Ba2SrZr3O9 [Pmm2] by DFT (PBE) => density ρ 5.757 g/cc, ⟨d_NN⟩ 2.257 Å, cell length a 4.215 Å, unit cell dimension b 12.64 Å, c-axis lattice parameter 4.222 Å, average Zr-site bond length (5 nearest neighbors) 2.103 Å